When Ge-doped polar orthorhombic ZrO₂ (Pca2₁) with Ge on 6.25% of cation sites ((001) film, εxx = εyy = +1%, single SQS cell (Zr₃₀Ge₂O₆₄)) is calculated with r2SCAN+rVV10, the Bader charge of Ge (average) is 2.51 e, the Bader charge of Zr (average) is 2.69 e and the Bader charge of O (average) is -1.34 e.
We ran r2SCAN+rVV10 on initially bare rutile-phase SnO₂(110) with O replaced by Cl (2 Cl per O) at an areal density of 4.7 O nm⁻² (simulation cell with a 1.29 nm² cross-section parallel to the surface) (remark: sensitive to the slab's thickness) and found that its change in the vacuum level from the unmodified surface, with potentials aligned deep in the slab is 0.29 eV.
We ran transition-state theory on optB88-vdW//r2SCAN+rVV10 on the reaction [C4H10O3P]* + Ru(tmm)(CO)3 → [C4H10O3P]Ru(tmm)(CO)2* + CO (Ru(tmm)(CO)3 = tricarbonyl(trimethylenemethane)ruthenium) at a full inhibitor layer of butylphosphonic acid (bound by BuPO3H2 + OH* → PC4H10O3* + H2O; 3.3 per nm²), less one molecule per cell, on amorphous HfO2 with 6.7 OH per nm² (1.19 nm² cell, gas at 10 Pa) (remark: not checked against measurements; an unconfirmed saddle; one patch of a glass that a learned potential made; with estimated vibrations) and found that its Arrhenius activation energy of the reaction from the adsorbed state at 250 °C is 1.83 eV, its log10 of the surface reaction rate constant relative to the adsorbed state, k in s⁻¹, T = 250 °C is -4.4, its log10(k_−1/s⁻¹) for the reverse step at 250 °C is 9.4 and its log10 of the reactive uptake coefficient at 250 °C is -12.4.
When the band of the Ge-O stretch of OH bonded to Ge (2 modes per cell) at the reacting site before the step O-H* + Hf(NEtMe)4 → O-Hf(NEtMe)3* + HNEtMe on fully passivated Ge(100)-2×1 with one OH on each dimer atom along one side of the row and one H on each along the other (cell covering 1.3 square nanometres) is calculated with rev-vdW-DF2, the intensity-weighted harmonic frequency ΣI_iω_i/ΣI_i is 612 cm⁻¹.